Formula & Symmetry & System & Theory & Result & observed \\
\hline
ZnCd$_2$Te$_2$S & Cmc2$_1$ & - & HSE & calculated E$_g$^dir 1.94 eV & - \\
GaCd$_2$CuSe$_4$ & Pmn2$_1$ & - & DD-r2SCANH with spin-orbit coupling & DD-r2SCANH minimum direct gap minus fundamental gap 0.00 eV & - \\
BiNiHf (110) surface & F-43m & spin polarization neglected & r²SCAN & surface energy per unit area 0.8 J m⁻² & - \\
FeVAs2 (011) surface & P2_1/m, #11 & - & r²SCAN & work function 4.9 eV & - \\
Cd$_4$RbAs$_3$ & R-3m & - & r²SCAN & B$_0$ 39 GPa & - \\
GaTa$_4$B (332) surface & P4/mcc & - & r²SCAN & surface energy per unit area 3.0 J m⁻² & - \\
Mn$_2$BaSi$_2$ & I4/mmm & - & r²SCAN & net magnetization 0.0 Bohr magnetons per atom & - \\
AlTi$_2$Ge$_3$ (110) surface & Amm2 & - & r²SCAN & work function 4.3 eV & - \\
scandium disilicate (Sc$_2$Si$_2$O$_7$) & P2$_1$/m & (001) surface plane & r2SCAN+rVV10 & surface energy per unit area 1.3 J m⁻² & - \\
mayenite electride (Ca$_6$Al$_7$O$_{16}$) & - & (110) surface plane & r²SCAN & surface energy per unit area 1.2 J m⁻² & - \\
Rb$_2$SeCl$_4$ & P4/mmm & - & r²SCAN & B$_0$ 12 GPa & - \\
CdLaCsTe$_3$ & Cmcm & - & HSE06+D3 & calculated E$_g$^dir 2.39 eV; calculated energy gap including spin-orbit interaction 2.00 eV; volumetric mass density 5.73 g cm⁻³; energy above the lowest-energy combination of other phases -4 meV/atom & density = 5.404 g/cm³ (orthorhombic, calculated from X-ray cell) \\